Relaxed structures from a DFT study of Ga on Si's site next to interstitial Ni in Si (Fd-3m)

They can include metastable forms and reference structures, such as a clean host or a free molecule. Learned potentials proposed many of the starting structures, and made any amorphous part.

A periodic cell (GaNiSi255, charge -1), relaxed in DD-r2SCAN (8.5% exact exchange):
257
Lattice="-10.8755 10.8755 10.8755 10.8755 -10.8755 10.8755 10.8755 10.8755 -10.8755" pbc="T T T"
Si 9.482 6.798 -6.763
Si 5.435 5.436 -5.436
Si 10.872 5.436 -5.435
Si 8.136 8.167 -5.418
Si 5.433 10.877 -5.435
Si 4.077 4.076 -4.077
Si 9.515 4.076 -4.076
Si 14.953 4.079 -4.08
Si 6.787 6.797 -4.068
Si 12.239 6.801 -4.088
Si 4.075 9.516 -4.076
Si 9.514 9.522 -4.072
Si 6.797 12.236 -4.078
Si 10.874 2.716 -2.716
Si 16.311 2.72 -2.72
Si 2.717 5.434 -2.716
Si 8.154 5.436 -2.717
Si 13.592 5.441 -2.722
Si 5.43 8.156 -2.712
Si 10.877 8.156 -2.723
Si 2.718 10.876 -2.718
Si 8.154 10.877 -2.715
Si 5.439 13.596 -2.72
Si 2.735 16.312 -2.72
Si 9.513 1.359 -1.358
Si 14.956 1.357 -1.359
Si 1.363 4.068 -1.355
Si 6.795 4.076 -1.359
Si 12.236 4.079 -1.361
Si 4.074 6.795 -1.355
Si 9.518 6.797 -1.362
Si 1.36 9.517 -1.357
Si 6.795 9.516 -1.357
Si 4.079 12.236 -1.36
Si 1.363 14.956 -1.363
Si 5.456 0.004 0.009
Si 10.873 -0.001 0.001
Si 2.724 2.694 -0.005
Si 8.163 2.727 0.004
Si 13.595 2.718 -0.001
Si 0.002 5.433 0
Si 5.434 5.434 0.002
Si 10.879 5.441 -0.001
Si 2.716 8.156 0.002
Si 8.157 8.155 -0.001
Si 0 10.877 0.001
Si 5.436 10.876 0.001
Si 2.72 13.596 -0.002
Si -0.005 16.294 0.009
Si 9.513 -1.36 1.359
Si 14.955 -1.36 1.359
Si 20.385 -1.357 1.362
Si 4.12 -1.346 1.373
Si 1.356 1.366 1.362
Si 6.806 1.369 1.358
Si 12.235 1.359 1.358
Si 17.666 1.361 1.366
Si -1.362 4.084 1.366
Si 4.073 4.068 1.355
Si 9.522 4.085 1.359
Si 14.951 4.08 1.36
Si 1.359 6.795 1.359
Si 6.796 6.795 1.358
Si 12.235 6.8 1.36
Si -1.359 9.516 1.358
Si 4.075 9.517 1.359
Si 9.516 9.515 1.359
Si 1.36 12.237 1.359
Si 6.797 12.234 1.36
Si 4.082 14.956 1.355
Si 1.345 17.63 1.373
Ni 0.909 -0.91 1.809
Si 5.456 -2.711 2.723
Si 10.873 -2.718 2.719
Si 2.799 0.018 2.737
Si 8.156 0.001 2.72
Si 13.594 -0.002 2.717
Si 19.029 -0.001 2.718
Si 0.001 2.722 2.718
Si 5.439 2.722 2.722
Si 10.877 2.719 2.718
Si 16.309 2.721 2.721
Si -2.722 5.442 2.721
Si 2.719 5.433 2.717
Si 8.159 5.441 2.72
Si 13.593 5.439 2.72
Si 0.002 8.156 2.717
Si 5.434 8.156 2.715
Si 10.875 8.158 2.721
Si -2.72 10.874 2.718
Si 2.717 10.877 2.719
Si 8.156 10.875 2.717
Si -0.002 13.594 2.72
Si 5.436 13.595 2.715
Si -2.722 16.312 2.722
Si 2.71 16.294 2.723
Si -0.019 18.952 2.737
Si 9.513 -4.077 4.078
Si 14.956 -4.078 4.076
Si 1.356 -1.357 4.085
Si 6.806 -1.362 4.088
Si 12.235 -1.361 4.078
Si 17.666 -1.354 4.08
Si -1.356 1.355 4.074
Si 4.076 1.393 4.113
Si 9.517 1.358 4.078
Si 14.95 1.357 4.077
Si -4.079 4.078 4.079
Si 1.353 4.084 4.08
Si 6.799 4.08 4.079
Si 12.234 4.078 4.078
Si -1.358 6.801 4.077
Si 4.078 6.794 4.076
Si 9.516 6.799 4.081
Si -4.078 9.517 4.078
Si 1.36 9.516 4.078
Si 6.79 9.516 4.072
Si -1.359 12.233 4.078
Si 4.076 12.237 4.078
Si 1.361 14.944 4.088
Si -4.081 14.951 4.079
Si 10.874 -5.435 5.435
Si 2.724 -2.725 5.413
Si 8.163 -2.715 5.447
Si 13.595 -2.72 5.437
Si 0.001 -0.001 5.441
Si 5.439 0.003 5.441
Si 10.877 -0.001 5.438
Si -2.716 2.715 5.434
Si 8.159 2.719 5.438
Si 13.594 2.715 5.434
Si -5.436 5.436 5.439
Si -0.002 5.442 5.44
Si 5.439 5.439 5.44
Si 10.879 5.439 5.439
Si -2.715 8.157 5.434
Si 2.72 8.155 5.437
Si 8.147 8.16 5.431
Si -5.44 10.872 5.439
Si 0 10.874 5.438
Si 5.434 10.876 5.435
Si -2.72 13.592 5.438
Si 2.715 13.587 5.447
Si 2.708 2.739 5.458
Si 9.515 -6.795 6.795
Si 6.795 -4.078 6.795
Si 12.236 -4.08 6.798
Si 4.073 -1.364 6.788
Si 9.522 -1.36 6.804
Si 1.353 1.361 6.803
Si 6.799 1.36 6.799
Si 12.234 1.359 6.797
Si -1.361 4.078 6.797
Si 4.078 4.088 6.807
Si 9.518 4.078 6.797
Si 14.949 4.072 6.792
Si -4.073 6.801 6.792
Si 1.359 6.799 6.799
Si 6.799 6.798 6.799
Si 12.239 6.793 6.8
Si -6.794 9.512 6.8
Si -1.359 9.517 6.797
Si 4.08 9.514 6.798
Si 9.506 9.514 6.788
Si -4.079 12.232 6.797
Si 1.359 12.229 6.804
Si 6.795 12.235 6.795
Si 10.871 8.165 8.138
Si 10.872 -8.154 8.155
Si 8.154 -5.436 8.155
Si 5.434 -2.717 8.153
Si 10.879 -2.72 8.16
Si 2.719 -0.002 8.152
Si 8.159 0.001 8.16
Si -0.002 2.721 8.161
Si 5.439 2.72 8.159
Si 10.879 2.719 8.158
Si -2.721 5.436 8.155
Si 2.719 5.445 8.164
Si 8.161 5.44 8.159
Si -5.437 8.14 8.156
Si -0.001 8.157 8.158
Si 5.441 8.158 8.16
Si -2.72 10.872 8.158
Si 2.719 10.871 8.16
Si 8.153 10.878 8.155
Si -5.44 13.589 8.159
Si 9.482 -9.482 9.518
Si 6.787 -6.787 9.516
Si 4.074 -4.074 9.514
Si 9.518 -4.081 9.516
Si 1.359 -1.36 9.514
Si 6.796 -1.361 9.515
Si -1.358 1.357 9.52
Si 4.078 1.357 9.514
Si 9.516 1.361 9.518
Si -4.073 4.072 9.52
Si 1.359 4.08 9.519
Si 6.799 4.079 9.517
Si -6.795 6.795 9.514
Si -1.361 6.796 9.515
Si 4.08 6.801 9.52
Si 9.535 6.791 9.511
Si -4.081 9.512 9.512
Si 1.358 9.515 9.519
Si 6.807 9.512 9.521
Si -6.792 12.216 9.511
Si 8.136 -8.137 10.886
Si 5.43 -5.431 10.875
Si 2.716 -2.717 10.875
Si 8.157 -2.72 10.874
Si 0.002 -0.002 10.875
Si 5.434 -0.005 10.875
Si -2.715 2.715 10.876
Si 2.72 2.718 10.874
Si 8.147 2.712 10.879
Si -5.437 5.436 10.859
Si -0.001 5.439 10.876
Si 5.441 5.441 10.877
Ga -8.173 8.172 10.892
Si -2.721 8.154 10.874
Si 2.719 8.158 10.878
Si 8.181 8.151 10.87
Si 5.442 10.873 10.875
Si 6.795 -4.076 12.235
Si 4.075 -1.361 12.236
Si 1.36 1.359 12.235
Si 6.79 1.353 12.235
Si -1.359 4.078 12.236
Si 4.08 4.079 12.234
Si 9.506 4.069 12.233
Si -4.081 6.793 12.231
Si 1.358 6.8 12.234
Si 6.807 6.801 12.231
Si 5.436 -2.718 13.595
Si 2.717 -0.001 13.596
Si 0 2.719 13.593
Si 5.434 2.716 13.595
Si -2.72 5.439 13.591
Si 2.719 5.441 13.59
Si 5.442 8.156 13.592
Si 1.359 4.085 14.948
Si -6.792 6.791 14.935
Si 4.079 -4.08 14.955
Si 1.36 -1.36 14.956
Si -1.359 1.358 14.952
Si 4.076 1.359 14.956
Si -4.079 4.078 14.951
Si 2.72 -2.721 16.315
Si -0.002 0.001 16.313
Si -2.72 2.719 16.311
Si 2.715 2.727 16.306
Si -5.44 5.439 16.308
Si 1.361 1.369 17.663
Si 2.71 0.004 19.013
Si 1.345 -1.346 20.349
Si -0.019 0.018 21.671

A periodic cell (GaNiSi255, net moment 1 μB), relaxed in r2SCAN:
257
Lattice="-10.8885 10.8885 10.8885 10.8885 -10.8885 10.8885 10.8885 10.8885 -10.8885" pbc="T T T"
Si 9.526 9.534 -9.523
Si 10.885 8.167 -8.167
Si 8.165 10.892 -8.164
Si 9.526 6.808 -6.802
Si 6.804 9.53 -6.803
Si 12.246 9.527 -6.81
Si 10.885 5.444 -5.443
Si 8.165 8.169 -5.443
Si 13.602 8.161 -5.45
Si 9.525 4.083 -4.083
Si 6.804 6.806 -4.084
Si 12.245 6.806 -4.085
Si 9.527 9.531 -4.086
Si 6.804 12.252 -4.084
Si 4.087 14.974 -4.081
Si 5.443 2.725 -2.722
Si 8.166 5.445 -2.723
Si 13.611 5.445 -2.729
Si 5.442 8.167 -2.725
Si 10.888 8.173 -2.727
Si 2.749 10.896 -2.7
Si 8.166 10.889 -2.725
Si 5.448 13.613 -2.719
Si 2.721 16.332 -2.722
Si 6.809 4.082 -1.36
Si 12.252 4.086 -1.369
Si 4.083 6.806 -1.362
Si 9.528 6.813 -1.37
Si 14.97 6.804 -1.363
Si 6.805 9.528 -1.363
Si 1.361 14.972 -1.358
Si 4.082 17.693 -1.363
Si 1.374 9.543 -1.344
Si 4.101 12.254 -1.343
Si 10.884 0.004 0.002
Si 2.721 2.722 -0.005
Si 8.17 2.718 0.002
Si 13.621 2.725 -0.016
Si 0.002 5.434 0.011
Si 5.446 5.443 -0.001
Si 10.891 5.455 -0.016
Si 2.728 8.165 0.008
Si 8.166 8.167 -0.004
Si 0.009 10.893 0.021
Si 5.455 10.886 0.01
Si 2.724 13.613 0.004
Si 0.002 16.335 0.004
Si 5.443 16.331 -0.002
Si 2.72 19.054 -0.002
Si 6.789 1.341 1.331
Si 12.258 1.378 1.344
Si 9.544 4.092 1.344
Si 14.97 -1.357 1.359
Si 1.356 1.363 1.355
Si 17.692 1.361 1.36
Si -1.362 4.077 1.368
Si 4.085 4.08 1.358
Si 14.972 4.086 1.358
Si 1.363 6.803 1.365
Si 6.809 6.804 1.359
Si 12.252 6.806 1.358
Si -1.362 9.528 1.365
Si 4.089 9.526 1.368
Si 9.526 9.526 1.36
Si 6.812 12.249 1.366
Si 1.369 12.255 1.374
Si -1.356 14.98 1.374
Si 4.083 14.972 1.363
Si 1.361 17.695 1.363
Si 16.328 -2.716 2.725
Si 2.713 -0.004 2.709
Si 8.127 -0.039 2.676
Si 13.605 0.011 2.711
Si 0.002 2.72 2.726
Si 5.444 2.702 2.707
Si 16.33 2.722 2.719
Si 10.938 2.772 2.702
Si -2.723 5.445 2.721
Si 2.727 5.441 2.724
Si 8.177 5.439 2.711
Si 13.626 5.461 2.723
Si 0 8.164 2.724
Si 5.45 8.162 2.725
Si 10.888 8.165 2.719
Si -2.72 10.891 2.726
Si 2.727 10.886 2.728
Si 8.169 10.887 2.725
Si 0.001 13.612 2.73
Si 5.444 13.608 2.721
Si -2.725 16.338 2.728
Si 2.717 16.328 2.723
Ga 9.537 1.371 3.963
Si 14.966 -4.077 4.085
Si 6.795 -1.37 4.073
Si 12.232 -1.355 4.055
Si -1.362 1.361 4.084
Si 4.067 1.357 4.069
Si 14.969 1.362 4.081
Si 1.363 4.083 4.085
Si 6.811 4.066 4.055
Si 12.273 4.107 4.084
Si -1.362 6.804 4.084
Si 4.089 6.8 4.085
Si 9.528 6.803 4.081
Si -4.079 9.532 4.086
Si 1.362 9.525 4.084
Si 6.808 9.527 4.085
Si 4.086 12.249 4.086
Si -1.36 12.251 4.086
Si 1.36 14.971 4.088
Si 6.805 14.968 4.079
Si 4.074 17.685 4.081
Si 10.886 -5.442 5.445
Si 16.329 -5.44 5.444
Si 8.156 -2.75 5.428
Si 13.597 -2.708 5.439
Si 0 0 5.442
Si 5.416 -0.01 5.428
Si 16.331 0.003 5.444
Si -2.724 2.722 5.441
Si 2.724 2.72 5.445
Si 13.617 2.728 5.445
Si -5.443 5.445 5.443
Si 0.001 5.443 5.444
Si 5.458 5.432 5.439
Si 10.894 5.451 5.445
Si -2.721 8.166 5.444
Si 2.725 8.163 5.444
Si 8.169 8.165 5.444
Si -5.445 10.89 5.444
Si 0.001 10.887 5.445
Si 5.446 10.887 5.445
Si -2.725 13.612 5.445
Si 2.722 13.608 5.445
Si 5.439 16.324 5.438
Si 10.953 -0.04 5.516
Si 8.126 2.787 5.516
Ni 8.809 0.643 6.105
Si 9.527 -6.805 6.805
Si 14.97 -6.802 6.805
Si 6.8 -4.097 6.8
Si 12.242 -4.072 6.805
Si 4.069 -1.366 6.8
Si 9.553 -1.446 6.803
Si 14.969 -1.357 6.804
Si 1.361 1.361 6.805
Si 6.72 1.387 6.803
Si 12.282 1.364 6.832
Si -1.361 4.079 6.8
Si 4.094 4.076 6.805
Si 9.53 4.116 6.832
Si -4.083 6.803 6.802
Si 1.364 6.804 6.804
Si 6.808 6.803 6.804
Si 12.251 6.81 6.807
Si -1.36 9.526 6.805
Si 4.083 9.527 6.805
Si 9.529 9.527 6.805
Si 1.361 12.248 6.805
Si 6.808 12.249 6.803
Si -4.085 12.251 6.805
Si 4.083 14.968 6.804
Si 10.887 -8.167 8.165
Si 8.167 -5.446 8.167
Si 13.607 -5.439 8.165
Si 5.436 -2.73 8.151
Si 10.902 -2.733 8.219
Si 2.72 0.002 8.167
Si 8.178 0.012 8.212
Si -0.001 2.721 8.165
Si 5.433 2.737 8.219
Si 10.888 2.722 8.17
Si -2.722 5.437 8.157
Si 2.726 5.441 8.165
Si 8.173 5.471 8.189
Si -5.448 8.163 8.159
Si 0.002 8.166 8.166
Si 5.444 8.165 8.164
Si 10.89 8.17 8.169
Si -2.724 10.887 8.164
Si 2.723 10.888 8.166
Si 8.167 10.888 8.164
Si -0.001 13.61 8.164
Si 5.45 13.611 8.162
Si 9.525 -9.527 9.525
Si 6.807 -6.805 9.528
Si 12.247 -6.804 9.525
Si 9.524 -4.096 9.547
Si 1.361 -1.359 9.528
Si 6.794 -1.372 9.511
Si -1.361 1.359 9.525
Si 4.07 1.358 9.547
Si -4.081 4.084 9.527
Si 1.362 4.081 9.525
Si 6.82 4.097 9.545
Si -1.361 6.794 9.513
Si 4.083 6.806 9.527
Si 9.531 6.823 9.546
Si -9.527 9.53 9.527
Si -4.089 9.522 9.516
Si 1.359 9.531 9.529
Si 6.806 9.527 9.525
Si -6.817 12.25 9.513
Si -1.362 12.249 9.524
Si 4.091 12.251 9.518
Si 9.54 1.374 9.558
Si 10.885 -10.887 10.886
Si 8.166 -8.167 10.889
Si 5.446 -5.442 10.887
Si 2.723 -2.72 10.887
Si 8.165 -2.719 10.889
Si -0.002 0 10.889
Si 5.447 -0.001 10.889
Si -2.721 2.719 10.886
Si 2.711 2.724 10.899
Si 8.17 2.731 10.91
Si 0 5.443 10.884
Si 5.442 5.451 10.897
Si -2.727 8.149 10.864
Si 2.72 8.169 10.888
Si 8.164 8.177 10.898
Si -5.462 10.884 10.864
Si 5.444 10.889 10.885
Si 6.804 -4.079 12.25
Si 4.086 -1.362 12.25
Si -1.359 4.078 12.243
Si -4.087 6.804 12.244
Si 1.357 6.807 12.247
Si -6.807 9.524 12.244
Si -1.382 9.512 12.219
Si 1.355 1.361 12.256
Si 6.805 1.361 12.254
Si 4.08 4.086 12.253
Si 6.803 6.812 12.256
Si 5.451 -2.715 13.614
Si 2.723 0 13.61
Si -0.003 2.724 13.615
Si 5.441 2.723 13.612
Si -2.726 5.435 13.598
Si 2.718 5.449 13.612
Si -5.456 8.155 13.612
Si -0.021 8.166 13.596
Si 6.803 -6.805 14.968
Si 4.093 -4.073 14.972
Si 1.361 -1.363 14.968
Si -1.362 1.361 14.973
Si 4.081 1.361 14.972
Si 1.361 4.086 14.974
Si 6.802 4.085 14.972
Si -1.365 6.79 14.958
Si 2.722 -2.72 16.331
Si -0.001 -0.001 16.329
Si -2.722 2.722 16.331
Si 2.721 2.723 16.333
Si 4.081 -1.36 17.69
Si 1.356 1.361 17.688
Si 2.715 0.001 19.046

A periodic cell (GaNiSi255, charge -1), relaxed in r2SCAN:
257
Lattice="-10.8885 10.8885 10.8885 10.8885 -10.8885 10.8885 10.8885 10.8885 -10.8885" pbc="T T T"
Si 9.524 9.53 -9.524
Si 9.492 6.806 -6.77
Si 5.442 5.443 -5.442
Si 10.885 5.442 -5.441
Si 8.146 8.177 -5.424
Si 5.44 10.89 -5.442
Si 4.082 4.081 -4.082
Si 9.526 4.08 -4.081
Si 14.97 4.084 -4.085
Si 6.795 6.805 -4.073
Si 12.254 6.81 -4.093
Si 4.08 9.527 -4.081
Si 9.525 9.533 -4.078
Si 6.805 12.25 -4.083
Si 10.887 2.719 -2.719
Si 16.33 2.724 -2.723
Si 2.72 5.441 -2.719
Si 8.164 5.443 -2.72
Si 13.608 5.447 -2.725
Si 5.437 8.166 -2.715
Si 10.89 8.166 -2.726
Si 2.721 10.889 -2.721
Si 8.164 10.89 -2.718
Si 5.445 13.612 -2.723
Si 2.738 16.332 -2.722
Si 9.525 1.361 -1.359
Si 14.974 1.359 -1.361
Si 1.365 4.073 -1.356
Si 6.804 4.081 -1.36
Si 12.251 4.084 -1.362
Si 4.079 6.803 -1.357
Si 9.529 6.805 -1.364
Si 1.362 9.528 -1.358
Si 6.803 9.527 -1.359
Si 4.084 12.25 -1.362
Si 1.365 14.974 -1.365
Si 5.463 0.004 0.008
Si 10.886 -0.001 0.001
Si 2.726 2.696 -0.005
Si 8.173 2.731 0.004
Si 13.611 2.721 -0.001
Si 0.002 5.44 0
Si 5.441 5.441 0.002
Si 10.892 5.448 -0.001
Si 2.72 8.166 0.002
Si 8.167 8.165 -0.001
Si 0 10.89 0.001
Si 5.443 10.889 0.001
Si 2.724 13.612 -0.002
Si -0.005 16.314 0.008
Si 9.524 -1.362 1.36
Si 14.973 -1.361 1.361
Si 4.126 -1.347 1.375
Si 1.357 1.364 1.364
Si 6.814 1.371 1.359
Si 12.249 1.36 1.36
Si 17.688 1.362 1.367
Si -1.363 4.088 1.367
Si 4.078 4.073 1.357
Si 9.533 4.09 1.361
Si 14.969 4.085 1.361
Si 1.361 6.803 1.361
Si 6.804 6.804 1.36
Si 12.25 6.808 1.362
Si -1.361 9.527 1.36
Si 4.08 9.528 1.36
Si 9.528 9.526 1.361
Si 6.805 12.249 1.362
Si 1.361 12.252 1.36
Si 4.086 14.974 1.357
Si 1.347 17.65 1.375
Ni 0.927 -0.927 1.795
Si 5.463 -2.714 2.727
Si 10.886 -2.721 2.722
Si 2.804 0.018 2.741
Si 8.166 0.001 2.723
Si 13.61 -0.002 2.72
Si 19.053 -0.002 2.721
Si 0.001 2.724 2.721
Si 5.445 2.726 2.725
Si 10.89 2.722 2.721
Si 16.329 2.724 2.724
Si -2.725 5.448 2.724
Si 2.722 5.44 2.72
Si 8.169 5.447 2.723
Si 13.61 5.445 2.723
Si 0.001 8.166 2.72
Si 5.44 8.166 2.718
Si 10.888 8.167 2.724
Si -2.723 10.887 2.721
Si 2.721 10.89 2.722
Si 8.165 10.888 2.721
Si -0.002 13.61 2.723
Si 5.442 13.611 2.719
Si -2.726 16.331 2.725
Si 2.714 16.314 2.727
Si -0.019 18.972 2.741
Si 9.525 -4.081 4.083
Si 14.974 -4.083 4.081
Si 1.357 -1.358 4.086
Si 6.814 -1.363 4.093
Si 12.249 -1.362 4.083
Si 17.688 -1.355 4.085
Si -1.358 1.357 4.08
Si 4.082 1.396 4.118
Si 9.529 1.36 4.083
Si 14.968 1.359 4.082
Si -4.084 4.083 4.084
Si 1.355 4.088 4.085
Si 6.808 4.085 4.084
Si 12.248 4.082 4.083
Si -1.36 6.809 4.082
Si 4.082 6.803 4.081
Si 9.527 6.807 4.086
Si -4.083 9.528 4.083
Si 1.362 9.527 4.083
Si 6.798 9.527 4.077
Si -1.361 12.248 4.083
Si 4.081 12.252 4.083
Si -4.086 14.969 4.084
Si 1.362 14.962 4.093
Si 10.887 -5.441 5.442
Si 2.726 -2.727 5.419
Si 13.611 -2.723 5.444
Si 0.001 -0.002 5.446
Si 5.445 0.002 5.448
Si 10.89 -0.001 5.445
Si -2.719 2.719 5.441
Si 8.169 2.723 5.445
Si 13.61 2.718 5.441
Si -5.443 5.443 5.446
Si -0.002 5.448 5.447
Si 5.445 5.446 5.446
Si 10.892 5.445 5.445
Si -2.719 8.166 5.441
Si 2.723 8.165 5.444
Si 8.157 8.17 5.437
Si -5.446 10.885 5.445
Si 0 10.887 5.445
Si 5.441 10.889 5.442
Si -2.723 13.608 5.445
Si 8.173 -2.718 5.453
Si 2.711 2.742 5.465
Si 2.718 13.603 5.453
Si 9.526 -6.803 6.803
Si 6.804 -4.083 6.804
Si 12.251 -4.085 6.806
Si 4.078 -1.366 6.796
Si 9.533 -1.361 6.812
Si 1.355 1.362 6.811
Si 6.808 1.362 6.808
Si 12.248 1.36 6.805
Si -1.363 4.083 6.806
Si 4.083 4.093 6.816
Si 9.529 4.083 6.805
Si 14.967 4.078 6.8
Si -4.079 6.809 6.8
Si 1.361 6.807 6.807
Si 6.807 6.806 6.807
Si 12.253 6.801 6.808
Si -6.802 9.523 6.808
Si -1.361 9.528 6.805
Si 4.084 9.526 6.806
Si 9.517 9.525 6.796
Si -4.084 12.247 6.805
Si 1.361 12.243 6.812
Si 6.803 12.25 6.803
Si 10.884 8.174 8.148
Si 10.885 -8.163 8.165
Si 8.164 -5.442 8.165
Si 5.441 -2.72 8.163
Si 10.892 -2.723 8.17
Si 2.722 -0.002 8.162
Si 8.169 0.001 8.17
Si -0.002 2.724 8.17
Si 5.445 2.724 8.168
Si 10.892 2.723 8.168
Si -2.724 5.443 8.165
Si 8.171 5.446 8.168
Si 2.722 5.451 8.174
Si -5.444 8.15 8.166
Si -0.001 8.167 8.167
Si 5.447 8.168 8.17
Si -2.723 10.885 8.168
Si 2.722 10.884 8.17
Si 8.162 10.891 8.165
Si -5.447 13.605 8.168
Si 9.492 -9.493 9.528
Si 6.795 -6.795 9.527
Si 4.079 -4.079 9.526
Si 9.529 -4.086 9.528
Si 1.361 -1.361 9.526
Si 6.804 -1.363 9.526
Si -1.36 1.359 9.531
Si 4.082 1.359 9.525
Si 9.527 1.363 9.529
Si -4.079 4.078 9.532
Si 1.361 4.085 9.53
Si 6.807 4.084 9.528
Si -6.805 6.805 9.527
Si -1.362 6.804 9.526
Si 4.085 6.809 9.532
Si 9.546 6.8 9.522
Si -4.086 9.523 9.524
Si 1.36 9.526 9.53
Si 6.815 9.523 9.532
Si -6.8 12.231 9.522
Si 8.146 -8.146 10.9
Si 5.437 -5.437 10.888
Si 2.72 -2.72 10.888
Si 8.167 -2.723 10.887
Si 0.001 -0.002 10.888
Si 5.44 -0.005 10.888
Si -2.719 2.718 10.889
Si 2.723 2.721 10.887
Si 8.157 2.715 10.893
Si -5.444 5.444 10.872
Si -0.001 5.445 10.889
Si 5.447 5.447 10.89
Ga -8.185 8.184 10.907
Si -2.724 8.164 10.887
Si 2.722 8.168 10.891
Si 8.191 8.161 10.884
Si 5.448 10.886 10.888
Si 6.803 -4.081 12.25
Si 1.362 1.36 12.25
Si 6.798 1.355 12.25
Si 4.084 4.084 12.248
Si 9.517 4.074 12.248
Si -4.086 6.801 12.246
Si 1.36 6.808 12.249
Si 6.815 6.81 12.245
Si 4.08 -1.362 12.25
Si -1.361 4.082 12.25
Si 5.443 -2.722 13.611
Si 2.721 -0.001 13.612
Si 0 2.722 13.609
Si 5.441 2.719 13.612
Si -2.723 5.445 13.607
Si 2.722 5.448 13.606
Si 5.448 8.166 13.609
Si 4.084 -4.084 14.973
Si 1.361 -1.362 14.974
Si -1.361 1.36 14.97
Si 4.081 1.361 14.974
Si -4.084 4.083 14.969
Si 1.361 4.09 14.966
Si -6.8 6.8 14.953
Si 2.724 -2.724 16.334
Si -0.002 0.001 16.333
Si -2.723 2.723 16.33
Si 2.718 2.731 16.326
Si -5.447 5.446 16.328
Si 1.362 1.371 17.684
Si 2.714 0.004 19.036
Si 1.347 -1.347 20.373
Si -0.019 0.018 21.694
